First-principles data

Q: What does Stillinger-Weber (force field) give for Zn2Hg3SeTe4 (Imm2) (remark: without LO-TO splitting)?
A: The top optical phonon is 288 cm-1.

Task: estimate the PET-OMAD-S (machine-learned potential) result for In5N2PAs2 (R3m) (remark: without LO-TO splitting).
Answer: top optical phonon 514 cm-1

Q: What does PET-MAD-S 1.6 (machine-learned potential) give for CuRhTi6 (I4/mmm) (remark: without LO-TO splitting)?
A: The top optical phonon is 268 cm-1.

Q: What does PBEsol give for Ca2Pd2In3 (C2/m) (remark: without LO-TO splitting)?
A: The top optical phonon is 187 cm-1.

Task: estimate the PBEsol result for Ni2Co (C2/c) (remark: without LO-TO splitting).
Answer: top optical phonon 306 cm-1

Task: estimate the r2SCAN result for Al3Zn (C2/m) (remark: without LO-TO splitting).
Answer: top optical phonon 311 cm-1

Task: estimate the PBEsol result for VAgSrTe3 (P21/m) (remark: without LO-TO splitting).
Answer: top optical phonon 207 cm-1

Task: estimate the PET-OMAD-S+D3(BJ) (machine-learned potential) result for AlB2P2As (I-4m2) (remark: without LO-TO splitting).
Answer: top optical phonon 701 cm-1

Q: What does MACE-MPA-0 (machine-learned potential) give for PtRhMo (I4mm) (remark: without LO-TO splitting)?
A: The top optical phonon is 226 cm-1.

Task: estimate the PBEsol result for AlMn3Nb2 (P63/mmc) (remark: without LO-TO splitting).
Answer: top optical phonon 449 cm-1

Q: What does MACE-MPA-0 (machine-learned potential) give for AlNiPdHf (P-3m1) (remark: without LO-TO splitting)?
A: The top optical phonon is 340 cm-1.

Q: What does PBEsol give for Rh2TaMg (P4/mmm) (remark: without LO-TO splitting)?
A: The top optical phonon is 290 cm-1.